Experimentally, Co3Se4 (Fd-3m) has a density of 6.17 g/cm³ (bornhardtite).
Q: What does DFT-r2SCAN give for spinel tricobalt tetraselenide (Fd$\bar{3}$m)?
A: The mass density is 6.58 g cm⁻³, the energy relative to competing phases is -18 meV per atom and the cohesive energy (E$_{coh}$) is 3.80 eV per atom.